DFT results

Q: What does vdW-DF3-opt1 give for cadmium nitride (space group #164)?
A: The E_form is 0.55 eV per atom.
In experiments on Cd3N2 (anti-Tl2O3 type, Ia-3), the formation enthalpy is 0.336 eV/atom.

Q: What does HISS give for Ti₉O₁₇ (space group #2) (+1% isotropic strain within the (010) plane)?
A: The computed band gap is 0.00 eV.

Q: What does PBE0 give for Y₂ScAlN₄ (space group #65)?
A: The computed smallest valence-to-conduction band gap at the same k-point is 2.116 eV.

Task: estimate the SevenNet-0 (machine-learned potential) result for Mn₂CoPd₉ (space group #123).
Answer: V/N 15.0 Å^3/atom

Task: estimate the HSE06+D3 result for VS₂H (space group #160) (uniaxial strain ε = +3% along [11̄00]).
Answer: V/N 13.3 Å^3/atom

Task: estimate the TPSS result for MnPd₅Si (space group #123).
Answer: E_form -0.45 eV per atom

Q: What does DFT-PBEsol give for dimagnesium titanate (space group #122)?
A: The directionally averaged hole effective mass (harmonic mean) is 2.515 mₑ.

Task: estimate the DFT-r2SCAN result for Sr₃CaAg₈ (space group #5) (under 1 GPa pressure).
Answer: longest Ag–neighbour distance in the first coordination sphere 3.505 Å and volume change -1.968 %

Q: What does HSE06+D3(BJ) give for downeyite (selenium(IV) oxide)?
A: The energy at which optical absorption first reaches 10 per micrometre is 5.443 eV, the R(589 nm) is 11.33 %, the real part of the complex refractive index at 589 nm is 2.014, the k (589 nm) is 0.000, the real part of the complex refractive index at 193 nm is 2.773 and the k (193 nm) is 1.177.
In the lab, it shows a refractive index of 1.76 (at 589 nm).

Q: What does DFT-HSE06 give for TaW₆Cu (space group #123)?
A: The V/N is 15.7 Å^3/atom.

Q: What does r2SCAN+rVV10 give for ScBiS₃ (space group #161) (+2% isotropic strain within the (0001) plane)?
A: The computed band gap is 2.01 eV.

Q: What does r2SCAN+rVV10 give for Y₄Co₄Ga (space group #12)?
A: The DOS within ~0.2 eV of E_F is 0.936 states/eV per atom.

Task: estimate the DFT-HSE06 result for TiMnO₄ (space group #14) (-2% isotropic strain within the (001) plane).
Answer: computed smallest valence-to-conduction band gap at the same k-point 2.281 eV and maximum atom-resolved spin moment 2.874 μB

Q: What does DD-r2SCANH+SOC give for C4H4I2ZnN2 (space group C2/c) (on the lattice of C4H4I2HgN2)?
A: The computed smallest valence-to-conduction band gap at the same k-point is 3.801 eV.

Task: estimate the DFT-HSE06 result for Cs₃MoO₃H₃ (space group #146) (uniaxial strain ε = +1% along [11̄00]).
Answer: m_e* 1.01 mₑ

Task: estimate the DFT-PBEsol result for Zr₁₀PdPt (space group #12).
Answer: lowest zone-center optical phonon frequency (negative if imaginary) 15.83 cm⁻¹